Computed values

formula & symmetry & theory & formation energy per atom [eV per atom] \\
\hline
barium tantalum oxide BaTa$_5$O$_8$ & P4/m, tetragonal & r2SCAN & -2.75 \\
ordered Na$_2$AuSb$_{0.5}$As$_{0.5}$ & Amm2, orthorhombic & r2SCAN & -0.56 \\
Ca2PoI2 & P-3m1 & r²SCAN+rVV10 & -1.76 \\
Y8PTe3Se3 & R-3m & r²SCAN+rVV10 & -1.69 \\
rubidium thorium plutonium selenide Rb$_3$ThPu$_2$Se$_6$ & C2/m, monoclinic & r²SCAN+rVV10 & -1.84 \\
yttrium ruthenium silicide YRuSi$_2$ & Pnma, orthorhombic & r2SCAN & -0.87 \\
VEuO$_3$Cl & P2$_1$/c, monoclinic & r2SCAN & -2.87 \\
DyHBr$_2$ & R3m, rhombohedral & r²SCAN+rVV10 & -1.77 \\
RbK2CeI6 & R3 & r²SCAN+U & -1.72 \\
C$_{22}$H$_{23}$ClN$_2$O$_3$ & P1, triclinic & r²SCAN+rVV10 & -0.10 \\
lanthanum gallium phosphide La$_4$Ga$_2$P & C2/m, monoclinic & r2SCAN & -0.87 \\
strontium ruthenium nitride Sr$_2$RuN$_2$ & C2/m, monoclinic & r2SCAN & -0.59 \\
Sc$_3$SBr$_7$ & P3m1, trigonal & r²SCAN+rVV10 & -1.97 \\
SmNi9In2 & P4/mbm & r2SCAN & -0.21 \\
calcium silver silicide CaAg$_2$Si$_2$ & I4/mmm, tetragonal & r2SCAN & -0.30 \\
Hf-Ta-Ag compound HfTaAg & P4/nmm, tetragonal & r2SCAN & -0.05 \\